Calculations on interstitial nitrogen diffusion in TiSi2 (Cmcm, No. 63) (in the fastest direction, along [001]) with RPBE + harmonic transition-state theory on rescaled r2SCAN geometries and vibrations (remark: not checked against measurements; an unconverged hop may be higher) yield a common logarithm of the diffusion constant in m² s⁻¹ at 100 °C of -19.5, a common logarithm of the diffusion constant in m² s⁻¹ at 400 °C of -13.4, a common logarithm of the diffusion constant in m² s⁻¹ at 800 °C of -10.6, an activation energy for diffusion from the Arrhenius slope at 400 °C of 1.01 eV and a log10 of the diffusion pre-exponential factor D0 (m²/s) at 400 °C of -5.8.

With rev-vdW-DF2//r2SCAN+rVV10, we obtain for the etch step F2(g) → 2 F (together on a further Ge), with the surface's Ge-Ge parted (the first reaction of F2 near the Ge-Ge dimer bond of (*Ge)2(*GeH)GeF) on Ge(100)-2×1 with the dangling bond of every dimer atom saturated by one H (1.28 nm² cell) (remark: not checked against measurements) a reaction energy ΔEr (product relative to isolated reactants) of -4.23 eV.

Calculations on an O atom (bonded to 2 Ga and 2 Zn at 1.86 to 2.45 Å) in amorphous gallium-zinc oxide (1:2 Ga:Zn) (defect-free, quenched sample 4) with HSE06 on r2SCAN geometries (remark: such values missed their lab check; a learned potential made the glass) yield a ¹⁷O NMR quadrupolar coupling parameter C_Q of -3.80 MHz.

With r2SCAN ΔSCF, we obtain for the aluminum-germanium pair (Al_Zr–Ge_Zr) in m-ZrO2 (charge -3, atom: O with 1 Al at 1.90 Å, 1 Ge at 2.01 Å and 1 Zr at 2.09 Å, 1.9 Å from the defect) (remark: such values missed their lab check) an O 1s binding energy shift with respect to the corresponding site in the pristine bulk of -0.75 eV, an O 1s BE shift referenced to the mean over O sites in the pristine host of -0.98 eV, an initial-state O 1s binding-energy shift with respect to the corresponding site in the pristine crystal of -0.74 eV and a screening contribution to the O 1s binding-energy shift with respect to the corresponding site in the pristine crystal of -0.01 eV.

Calculations on rutile TiO2 with 1 Ti replaced by Y and 1 by Sb in a supercell of 16 formula units (lowest arrangement found, stress-free, space group Cm, the ideal rutile cell's axes a ≤ b) with DFT (LDA) (remark: not checked against measurements; the rutile cell can't hold a distortion that may lower it; functionals disagree on how polar it is; undoped rutile TiO2 comes out much too soft; includes local shifts around the defects) yield an average a-axis polar displacement of titanium atoms of 0.005 Å, a b component of the average Ti polar displacement of 0.005 Å and a polar displacement parallel to c averaged over titanium sites of 0.022 Å.

Calculations on the band of the Hf-O stretch of OH bonded to two Hf (the lower in wavenumber of 2 such; one mode per cell) at the reacting site after the step O-HfCl3* + H2O → O-HfCl2(OH)* + HCl (earlier: HfCl4 binds at O-H and loses Cl as HCl) on hydroxylated monoclinic HfO2(-111), with 2.3 terminal OH and 2.3 bridging OH per nm² (1.3 nm² cell) with DFT-PBEsol (remark: not checked against measurements; the product may have lower forms; less sure, as it couples to atoms that were held; rough, from few k-points) yield an infrared intensity per cell, sum of the two in-plane polarizations of 120 km/mol.

With r2SCAN ΔSCF on r2SCAN+rVV10 geometries, we obtain for a surface F atom (bonded to Si of the adsorbate; 0.1 Å above the adsorbate-free surface's top heavy atom) beside reacted Si2H6 (split into H4Si (with no bond to the surface) and FH2Si (with F from the slab, on Si)) on Si(100)-(2×1), with one F on each dimer atom (coverage 0.85 per nm²) (remark: its lab check passed, but had no case like this; other products may be lower) a F 1s BE (vs. E_vac of the adsorbate-free surface, one-point calibration to experiment) of 691.91 eV.

Calculations on the protonolysis reaction RhF6 + HN(CH3)2 → Rh(N(CH3)2)F5 + HF in the gas phase with PBE0-D3(BJ)//ωB97X-D3(BJ) (remark: the same calculation in ωB97M-V missed its lab check on transition metals' reaction enthalpies; spin-contaminated) yield a ΔrH(298 K) of -270.1 kJ mol⁻¹.